First-principles data

When HfZrC (C2/m) is calculated with r2SCAN meta-GGA, the shear modulus is 62 GPa and the modulus of elasticity is 162 GPa.

When Tl$_2$HfTe$_3$ (#11) is calculated with r2SCAN+rVV10, the volume per atom is 33.0 Å³/atom.

When Ca2LaRuO6 (P2_1) is calculated with r2SCAN meta-GGA, the volume per atom is 13.2 Å³/atom.

When orthorhombic chromium molybdate (#60) is calculated with r2SCAN+U, with HSE06's ε∞, the static ε$_r$ is 6.8.

When Ni3ZnB2 (C2/m) is calculated with r2SCAN meta-GGA, the magnetic moment is 0.00 μ_B/atom.

We ran r2SCAN meta-GGA on the (101) infinite-layer NdNiO$_2$ surface and found that its electron work function is 3.55 eV.

We ran r2SCAN, with a whole hole on orthorhombic CaHfO3 (Pnma) (element: O, hole: whole) and found that its first inflection point of the O K-edge with a full core hole is 532.4 eV, its position of the first O K-edge XANES peak (full core hole) is 532.9 eV, its full-core-hole (FCH) O 1s photoabsorption cross section at the lowest-energy peak is 1.213 Mb and its photon energy of the most intense O 1s NEXAFS resonance with a full core hole is 532.9 eV.

When Cs3MnBr5 (I4/mcm) is calculated with r2SCAN meta-GGA, the shear modulus is 7 GPa and the modulus of elasticity is 17 GPa.

We ran r2SCAN meta-GGA on Sr$_2$Ir$_2$Zn (#71) and found that its crystallographic density D$_x$ is 9.12 g/cm3, its decomposition energy (negative if stable) is 14 meV per atom, its energy of cohesion is 4.22 eV/atom and its electronic DOS g(E$_F$) is 0.45 per eV per atom.

When Y3Pd6Zn2 (Im-3m) is calculated with r2SCAN meta-GGA, the compression modulus is 104 GPa.

When the (101) Sc$_2$GeAs surface (#63) is calculated with r2SCAN meta-GGA, the surface formation energy is 0.88 J/m2.

When the (301) MgFeCo surface (#74) is calculated with r2SCAN meta-GGA, the surface formation energy is 1.81 J/m2.

We ran HSE06 hybrid DFT on Sr$_3$Sb$_2$Te$_2$S$_4$ (#166) and found that its theoretical smallest direct band-gap energy E$_g$,dir is 1.27 eV.

When Y$_3$HfN$_4$ (#65) is calculated with Ziman's formula (on r2SCAN's electron-phonon coupling, with PBEsol's spin-orbit correction), the temperature coefficient of the phonon-limited resistivity at 300 K (r2SCAN, with any spin-orbit correction) is 0.465 % per K.

When the (213) ZrRhCu$_2$ surface (#139) is calculated with r2SCAN+rVV10, the surface formation energy is 2.34 J/m2.

When CaRhBi$_2$ (#129) is calculated with DFT (PBEsol), the shear modulus is 24 GPa and the modulus of elasticity is 63 GPa.